Computed values

With r2SCAN+rVV10, we obtain for Al2F9In3 in P6_3/m a magnetic moment per atom of 0.00 μB/atom.
With r2SCAN, we obtain for Ca5O15V4 in P321 a magnetic moment per atom of 0.00 μB/atom.
Calculations on AsSn2Te in R-3m with r2SCAN+rVV10 yield a magnetic moment per atom of 0.00 μB/atom.
Calculations on Sr2La2NiO7 in C2 with HSEsol yield a magnetic moment per atom of 0.00 μB/atom.
Calculations on CdLiNaS4Sn in P2/c with HSE06+D3 yield a magnetic moment per atom of 0.00 μB/atom.
Calculations on N2Zn3 in Ia-3 with r2SCAN yield a magnetic moment per atom of 0.00 μB/atom.
Calculations on As3Hf3K2P4Pd9 in P-6 with r2SCAN+rVV10 yield a magnetic moment per atom of 0.00 μB/atom.
Calculations on Ga3MgP5Sn in C222_1 with r2SCAN yield a magnetic moment per atom of 0.00 μB/atom.
Calculations on B2O3 in P-6 with r2SCANh yield a magnetic moment per atom of 0.00 μB/atom.
Calculations on ordered Sn0.75Si0.25Se in Pmc2_1 with r2SCAN+rVV10 yield a magnetic moment per atom of 0.00 μB/atom.
Calculations on Rb2Na2Bi2Si2O7(CO3)2 in C2 with r2SCAN+rVV10 yield a magnetic moment per atom of 0.00 μB/atom.
Calculations on Cs2O3Pb2 in I4_1/a with HSE06 yield a magnetic moment per atom of 0.00 μB/atom.
With r2SCAN, we obtain for Cr2Mg3O9 in Cmcm a magnetic moment per atom of 0.00 μB/atom.
With r2SCAN, we obtain for CuNi6Rh in Fm-3m a magnetic moment per atom of 0.63 μB/atom.
With r2SCAN+rVV10, we obtain for AlAs2GaO8 in P-1 a magnetic moment per atom of 0.00 μB/atom.
With r2SCAN, we obtain for Al4F24GaK8Na3 in Pm-3m a magnetic moment per atom of 0.00 μB/atom.
With r2SCAN+U, we obtain for BeCu24Dy4Na3O32 in R3 (remark: 4f moments left out) a magnetic moment per atom of 0.00 μB/atom.
Calculations on O3RbW in Pm-3m with r2SCAN+rVV10 yield a magnetic moment per atom of 0.00 μB/atom.
With r2SCAN, we obtain for N10Zr9 in P6_3/mmc a magnetic moment per atom of 0.00 μB/atom.
Calculations on AlMnTi in P3m1 with r2SCAN yield a magnetic moment per atom of 0.64 μB/atom.
Calculations on FeNaNd2O6 in P2_1/c with r2SCAN+U (remark: 4f moments left out) yield a magnetic moment per atom of 0.00 μB/atom.
With r2SCAN, we obtain for AsIr2Rh2Si3 in P2_1/c a magnetic moment per atom of 0.00 μB/atom.
Calculations on AcB3O6 in C2/c with r2SCAN yield a magnetic moment per atom of 0.00 μB/atom.
With r2SCAN+rVV10, we obtain for KSr2Te4Y in Cmmm a magnetic moment per atom of 0.00 μB/atom.